Simulation summary

## In$_{2}$GaAsPSb (space group P1)
PBEsol results
highest zone-centre vibration of the computed cell: 336.3 cm⁻¹
energy of mixing from In2GaAs2Sb and In2GaP2Sb in the Cm structure: -3.659 meV/atom

## GePb3SiC4Sn (space group P1)
r2SCAN results
highest zone-centre vibration of the computed cell: 698.1 cm⁻¹
energy of mixing from GeSi4C4Sn and GePb4C4Sn in the I-4 structure: 16.66 meV/atom

## OsHBr$_{6}$ (space group C2/m), at 4 GPa
r²SCAN+D3(BJ) results
highest zone-centre vibration of the computed cell: 1051 cm⁻¹
largest spin moment on one atom: 1.534 μB

## Rb$_{4}$SnPbAs$_{4}$ (space group I222)
HSE06 results
highest zone-centre vibration of the computed cell: 217.6 cm⁻¹
energy of mixing from Rb2SnAs2 and Rb2PbAs2 in the Ibam structure: 1.009 meV/atom